Computed values

Q: What does r2SCAN give for Zr migration by the vacancy mechanism in Ni2Si (Pnma) (on Ni's site, paired with a vacancy of Ni, axes b < a < c) (remark: this method missed its lab check; an upper bound)?
A: The activation energy for diffusion with a frozen-in vacancy concentration is 1.38 eV.

Q: What does ωB97M-V/C-PCM//B3LYP-D4 with no outer waters give for aqueous [MoO₃(OH)]⁻ + C₆H₆O₃ ⇌ [MoO₃(C₆H₅O₃)(H₂O)]⁻ (ligand, in any protonation state: maltolate) (remark: not checked against measurements, and ωB97M-V/SMD's mean absolute error on binding constants is 9.3 log units)?
A: The log K at 25 °C is -1.9.

Q: What does r2SCAN+rVV10//rev-vdW-DF2 give for the reaction NH3* + O* → NH2* + OH* on Sc/Si-terminated ScSi(010) (axes c < a < b) (remark: not checked against measurements)?
A: The energy change of the surface reaction, each species adsorbed on its own is -0.70 eV.

Task: estimate the r2SCAN+rVV10 on r2SCAN geometries result for the Ga interstitial defect in hydrogenated amorphous silicon nitride with excess Si (SiN:H, 13 at.% H) (charge +1, mean over cells) (remark: not checked against measurements; the glass is a bond-switching model).
Answer: migration barrier over 10 Å from the lowest-energy site 1.87 eV